Simulation summary

crystal	system	theory	remark	result
InGaZnO4 (amorphous, surface OH: 6.9 nm⁻²)	band of the Ga-O stretch of OH bonded to Ga (one mode per cell) at the reacting site after the step O-Si(SiCl3)Cl2* + H2O → O-Si(SiCl3)Cl(OH)* + HCl (earlier: Si2Cl6 binds at O-H and loses Cl as HCl; SiCl3 = trichlorosilyl), in-plane cell area of 1.2 nm²	r2SCAN+rVV10	one small patch, and a learned potential made the glass; the product may have lower forms	mean length of the stretching bonds 1.844 Å; Cartesian force constant between the bond's two atoms (along the bond) 14.3 eV/Å²; share of the named motion in the band 78 %
SiO2 (amorphous, surface OH: 4.1 nm⁻²)	band of the O-H stretch of hydrogen-bonded OH bonded to Ru and Si (one mode per cell) at the reacting site before the step O-H* + O-Ru(EtCp)* → (O)2Ru* + EtCpH (earlier: Ru(EtCp)(dmpd) binds at O-H and loses dmpd as Hdmpd; dmpd = 2,4-dimethylpentadienyl), in-plane cell area of 1.5 nm²	rev-vdW-DF2	one small patch, and a learned potential made the glass	mean length of the stretching bonds 0.994 Å
β-Si3N4(0001) with 6.0 NH2 and 6.0 NH per nm²	band of the Si-N stretch of NH2 bonded to Si (the higher in wavenumber of 2 such; 2 modes per cell) at the reacting site after the step N-H* + Hf(NEtMe)4 → N-Hf(NEtMe)3* + HNEtMe, 1.5 nm² cell	r2SCAN+rVV10	the product may have lower forms	mean length of the stretching bonds 1.716 Å; Cartesian force constant between the bond's two atoms (along the bond) 21.3 eV/Å²; share of the named motion in the band 72 %
(-111) facet of monoclinic HfO2 hydroxylated to 2.3 terminal and 2.3 bridging OH sites per nm²	band of the Hf-O stretch of O bonded to two Hf and Ru (the lower in wavenumber of 2 such; one mode per cell) at the reacting site after the step O-H* + RuCp2 → O-Ru(C5H5)* + CpH, in-plane cell area of 1.3 nm²	r2SCAN+rVV10	the product may have lower forms	mean length of the stretching bonds 2.047 Å; Cartesian force constant between the bond's two atoms (along the bond) 9.3 eV/Å²
bare Si(100), with buckled dimers (p(2×2))	band of the Hf-Cl stretch of Cl bonded to Hf (mixed with the motion of the slab's own bonds; the lower in wavenumber of 2 such; 2 modes per cell) at the reacting site after the step HfCl4 → HfCl3* + Cl*, 1.2 nm² cell	DFT-PBEsol	the product may have lower forms	mean length of the stretching bonds 2.355 Å
iridium(111) carrying a quarter monolayer of oxygen in fcc hollows, (2×2)	band of the C-C stretch of CH bonded to two C and Ru (mixed with the bend of CH bonded to two C and Ru; the higher in wavenumber of 2 such; 2 modes per cell) at the reacting site after the step RuCp2 → Ru(C5H5)* + C5H5*, in-plane cell area of 1.0 nm²	r2SCAN+rVV10	the product may have lower forms	mean length of the stretching bonds 1.429 Å; Cartesian force constant between the bond's two atoms (along the bond) 27.7 eV/Å²; share of the named motion in the band 80 %
InAs(110), clean surface	band of the C-H stretch of CH3 bonded to N (the lower in wavenumber of 2 such; one mode per cell) at the reacting site after the step SiMe3(NMe2) → SiMe3* + NMe2*, in-plane cell area of 1.6 nm²	rev-vdW-DF2	the product may have lower forms	mean length of the stretching bonds 1.115 Å
pristine Ru(0001) slab	band of the symmetric Ru-C stretch of CH3 bonded to three Ru (3 modes per cell) at the reacting site after the step AlMe2* → AlMe* + Me* (earlier: AlMe3 monomer dissociates at its bond to Me), in-plane cell area of 1.0 nm²	DFT-PBEsol	one Me had left the Al atom beforehand, which the equation doesn't show; the product may have lower forms	mean length of the stretching bonds 2.240 Å
Ge(111), with one H on each top Ge atom	band of the Ge-H stretch of GeH bonded to three Ge (the higher in wavenumber of 2 such; 2 modes per cell) at the reacting site after the step Ge-H* + SiMe3(NMe2) → Ge-SiMe3* + HNMe2, 1.2 nm² cell	r2SCAN+rVV10	the product may have lower forms	mean length of the stretching bonds 1.542 Å; Cartesian force constant between the bond's two atoms (along the bond) 14.9 eV/Å²
TiN(111) (1 ML NH on the next-layer N sites)	band of the antisymmetric Ti-N stretch of N bonded to Mo and three Ti (mixed with the antisymmetric Ti-N stretch of NH bonded to three Ti; Mo-Cl stretch of Cl bonded to Mo; one mode per cell) at the reacting site after the step N-H* + MoO2Cl2 → N-MoO2Cl* + HCl, in-plane cell area of 0.9 nm²	rev-vdW-DF2	an idealized termination; the product may have lower forms	mean length of the stretching bonds 2.113 Å
half a monolayer of O in threefold-hollow sites on W(110), 2×1	band of the symmetric C-H stretch of CH3 bonded to Si (3 modes per cell) at the reacting site after the step SiMe3(NMe2) → SiMe3* + NMe2*, in-plane cell area of 1.1 nm²	r2SCAN+rVV10	the product may have lower forms	mean length of the stretching bonds 1.095 Å; Cartesian force constant between the bond's two atoms (along the bond) 30.0 eV/Å²
pristine Rh(111) slab	band of the Co-C stretch of C bonded to Co, O and three Rh (mixed with the symmetric Rh-C stretch of C bonded to Co, O and three Rh; the higher in wavenumber of 2 such; one mode per cell) at the reacting site after the step CoCp(CO)2 → Co(C5H5)(CO)* + CO*, in-plane cell area of 1.0 nm²	r2SCAN+rVV10	the product may have lower forms	mean length of the stretching bonds 1.824 Å; Cartesian force constant between the bond's two atoms (along the bond) 8.3 eV/Å²; share of the named motion in the band 34 %
GaAs(110) with all Ga on-top sites singly occupied by OH and all As on-top sites by H	band of the O-H stretch of weakly hydrogen-bonded OH bonded to Ga (one mode per cell) at the reacting site after the step O-H* + SiMe3(NMe2) → O-SiMe3* + HNMe2, in-plane cell area of 1.4 nm²	r2SCAN+rVV10	the product may have lower forms	mean length of the stretching bonds 0.963 Å; Cartesian force constant between the bond's two atoms (along the bond) 49.1 eV/Å²; hydrogen-bond length from H to C 2.58 Å
pristine Mo(110) slab	band of the symmetric W-F stretch of F bonded to Mo and W (one mode per cell) at the reacting site after the step WF5* → WF4* + F* (earlier: WF6 dissociates at its bond to F), in-plane cell area of 1.1 nm²	r2SCAN+rVV10	other bonds also changed, which the equation doesn't show; the product may have lower forms	mean length of the stretching bonds 1.964 Å; Cartesian force constant between the bond's two atoms (along the bond) 14.0 eV/Å²
GaN(10-10), with one NH2 on each top Ga and one H on each top N	band of the symmetric N-H stretch of weakly hydrogen-bonded NH2 bonded to Ga (4 modes per cell) at the reacting site before the step N-H* + HfCl4 → N-HfCl3* + HCl, 1.0 nm² cell	rev-vdW-DF2	-	mean length of the stretching bonds 1.029 Å
hydroxylated (010) surface of β-Ga2O3 with terminal and bridging OH densities of 5.8 and 5.8 nm⁻² respectively	band of the antisymmetric Ga-O stretch of OH bonded to two Ga (mixed with the Ga-O stretch of OH bonded to Ga; 8 modes per cell), in-plane cell area of 1.4 nm²	DFT-PBEsol	-	mean length of the stretching bonds 1.889 Å
4H-SiC(11-20) slab with H atoms on the remaining surface sites	band of the Si-H stretch of SiH bonded to three C (the lower in wavenumber of 2 such; one mode per cell) beside the reacting site before the step SiH4(g) → SiH3* + H* (at two bonded surface atoms (bare Si and bare C)), in-plane cell area of 1.1 nm²	rev-vdW-DF2	-	mean length of the stretching bonds 1.505 Å